* Cd2SeTe2Zn (P3m1, No. 156): PBEsol formation energy per atom -0.4 eV atom⁻¹
* BaF6SrZn (Imm2, No. 44): evGW0@r2SCAN calculated minimum direct band gap 8.857 eV